Computed values

the aqueous conversion of [CoBr2(H2O)4] (octahedral, quartet) to [CoBr2(H2O)2] (tetrahedral, quartet) (liquid water as the balancing species) was studied in PBE0-D3(BJ)/SMD//B3LYP-D4 with no outer waters (remark: not checked against measurements), where its change in standard Gibbs free energy at 25 °C equals -10.1 kJ mol⁻¹.
the aqueous conversion of [Bi(H3SiO4)(OH)(H2O)5]⁺ (distorted pentagonal bipyramidal, singlet, ligand bound by 1 O, protonated at O ×3) to [Bi(H3SiO4)(OH)(H2O)3]⁺ (square pyramidal, singlet, ligand bound by 1 O, protonated at O ×3) (balanced by liquid water; ligand, in any protonation state: silicate) was studied in LC-ωPBE-D3(BJ)/SMD//B3LYP-D4 with no outer waters (remark: not checked against measurements), where its change in standard Gibbs free energy at 25 °C equals -23.7 kJ mol⁻¹.
Within LC-ωPBE-D3(BJ)/SMD//B3LYP-D4 with no outer waters, the aqueous conversion of [Mg(SO4)(OH)(H2O)4]⁻ (octahedral, singlet, ligand bound by 1 sulfuryl O) to [Mg(SO4)(OH)(H2O)3]⁻ (trigonal bipyramidal, singlet, ligand bound by 1 sulfuryl O) (balanced by liquid water; ligand, in any protonation state: sulfate) (remark: not checked against measurements) is found to have a change in standard Gibbs free energy at 25 °C of -5.9 kJ mol⁻¹.
the aqueous conversion of [Bi(C2O4)(OH)(H2O)3] (pentagonal pyramidal, singlet, ligand bound by 2 carboxyl O) to [Bi(C2O4)(OH)(H2O)2] (square pyramidal, singlet, ligand bound by 2 carboxyl O) (balanced by liquid water; ligand, in any protonation state: oxalate) was studied in ωB97M-V/SMD//B3LYP-D4 with no outer waters (remark: not checked against measurements), where its change in standard Gibbs free energy at 25 °C equals -4.0 kJ mol⁻¹.